TiCoSn [Pnma], (010) surface, 8.1 Å film / DFT-HSE06 / density of states within about 0.2 eV of the Fermi energy: 0.637 states/eV per atom
VNbGe2Sb2 [P4mm] / PBEsol+DMFT / computed energy band gap: 0.00 eV
Co2TeO3Cl2 [P2_1/m], sheet, 1 ML / r²SCAN+rVV10 / CBM depth below vacuum: 5.86 eV
RuIrO4 [I41md], neutral Ru vacancy, 24-atom cell / vdW-DF2 / density of states within about 0.4 eV of the Fermi energy: 0.556 states/eV per atom
(10-10) V3Ag2S6Te surface [P-62m], 4.7 Å thick film / DFT-HSE06 / density of states within about 0.2 eV of the Fermi energy: 0.299 states/eV per atom
ordered Mg0.5Cd0.25Hg0.25Se [Cm] / MACE-MPA-0 (machine-learned potential) / average volume per atom: 28.9 Å^3/atom
Gd2O3, (11-20) film, about 7 Å thick, with La for the outermost Gd / DFT-PBEsol / max. atomic spin moment m_s: 6.840 μ_B
Al3AuY3Ge2 [P31m], Hf incorporated on the Y sublattice (Hf_Y), 1 of 9 replaced / optB88-vdW (remark: doubtful: it includes the strain energy of another functional's geometry) / substitution energy E_sub: 1.29 eV
TiCu3Al2 [P63/mmc], Si substituting for Al, 1 in 12 / HSEsol / density of states within about 0.4 eV of the Fermi energy: 0.356 states/eV per atom
Al3Co4Ti2 [P-3m1], Sn incorporated on the Al sublattice (Sn_Al) (14-fold site), 1 of 12 replaced / DFT-HSE06 (remark: doubtful) / substitution energy E_sub: 1.08 eV
In2Au4SbBi [I4/mmm], neutral Au on the Sb site (Au_Sb), 32 atoms per supercell, pure elements as reference / DFT-PBEsol (remark: doubtful: it relaxed to a cell whose proportions differ from the given one's by over 8%) / E_form: 0.66 eV
RhLiF6 [R-3], Fe incorporated on the Rh sublattice (Fe_Rh), 1 of 4 replaced / DFT-r2SCAN (remark: doubtful: two programs disagree under PBEsol) / density of states within about 0.4 eV of the Fermi energy: 0.303 states/eV per atom / spin polarisation near the Fermi level: -95.67 % / total spin moment m_s of the cell: 9 μ_B
ordered Hf0.5Ti0.5O2 [Pnc2] / DFT-HSE06 / computed largest spacing between adjacent energy levels near the Fermi level: 4.888 eV / computed E_gap (HOMO-LUMO): 4.888 eV [measured: Hf0.5Ti0.5O2 (orthorhombic, Pbcn): optical gap 3.42 eV (film, annealed, indirect allowed transition, XPS Hf:Ti 0.38:0.62, optical absorption)]
Pd3Au4Mn2 [C2/m] / DFT-HSE06 (remark: not the ground state) / ΔE_f: -0.42 eV atom⁻¹
AlW, (001) film, roughly 11 Å in thickness, outermost Al sites occupied by Si / DFT-PBEsol / work function: 3.87 eV
OsSc6Te2 [P-62m] / HSE12s / density of states within about 0.4 eV of the Fermi energy: 0.715 states/eV per atom